{"formula": "BaBr8PuTl2", "sg": "No. 10", "xc": "r²SCAN+rVV10", "atomic volume [Å3/atom]": 36}
{"formula": "NbPt12Ga3", "sg": "P4/mmm", "xc": "r²SCAN", "absorption cross section per particle volume (C_abs/V) for a small sphere immersed in water, 400 to 700 nm [μm²/μm³]": 8.4, "absorption cross section per particle volume (C_abs/V) for a small sphere immersed in water, 700 to 1350 nm [μm²/μm³]": 2.6}
{"formula": "Bi2LaNbRh2", "sg": "No. 31", "xc": "HSE", "computed minimum direct energy gap [eV]": 1.16, "computed band gap including spin-orbit coupling [eV]": 0.95, "computed min. direct gap (incl. SOC) [eV]": 1.04}
{"formula": "Li4P4SrYb2", "sg": "No. 71", "xc": "r²SCAN", "average Bader volume per Li atom [Å3]": 3.5, "average Bader volume per Sr atom [Å3]": 19.1, "average Bader volume per Yb atom [Å3]": 16.9, "average Bader volume per P atom [Å3]": 33.6}
{"formula": "FeHf2Rh", "sg": "No. 123", "xc": "r²SCAN", "heat of formation [eV/atom]": -0.6}
{"formula": "Ga2Pd6Sb", "sg": "No. 189", "xc": "r²SCAN", "nearest-neighbour bond length d(Pd–Ga) [angstrom]": 2.50, "nearest-neighbour bond length d(Pd–Sb) [angstrom]": 2.64}
{"formula": "GaIrTi", "sg": "No. 189", "xc": "r²SCAN", "total DOS at the Fermi energy calculated with SOC [per eV per atom]": 0.14}
{"formula": "DyLi3S6Sm2", "sg": "No. 12", "xc": "r²SCAN shifted to the HSE06 gap", "long-wavelength limit of the optical refractive index n∞": 2.34, "high-frequency dielectric constant": 5.47, "589 nm refractive index": 2.47, "long-wavelength birefringence": 0.100, "Δn(589 nm)": 0.121, "νd": 14}
{"formula": "Ba2CaAlSi2", "sg": "Ibam", "xc": "r²SCAN", "principal component of the electric field gradient at the barium site [×10²¹ V/m²]": -8.76, "EFG asymmetry parameter η at the Ba site": 0.72, "magnitude of CQ(Ba) [MHz]": 50.0, "highest NQR transition frequency for Ba [MHz]": 27.1, "principal component of the electric field gradient at the calcium site [×10²¹ V/m²]": 3.20, "EFG asymmetry parameter η at the Ca site": 0.05}
{"formula": "SrFe2(SeO3)4", "sg": "P2/m", "xc": "r²SCAN+U", "B/G": 1.69, "longitudinal elastic wave velocity (vl) [km s⁻¹]": 4.74, "vt [km s⁻¹]": 2.73, "average sound speed v_avg [km s⁻¹]": 3.03, "Debye temperature TD [K]": 369, "minimum lattice thermal conductivity [W/m-K]": 0.95}
{"formula": "Ag3F8Sb", "sg": "No. 21", "xc": "HSE", "computed minimum direct energy gap [eV]": 2.96, "computed band gap including spin-orbit coupling [eV]": 2.90, "computed min. direct gap (incl. SOC) [eV]": 2.91}
{"formula": "Na2TbAcSe4", "sg": "P2/m", "xc": "r²SCAN+rVV10", "nearest-neighbour bond length d(Tb–Se) [angstrom]": 2.90, "nearest-neighbour bond length d(Na–Se) [angstrom]": 2.99, "nearest-neighbour bond length d(Ac–Se) [angstrom]": 3.06}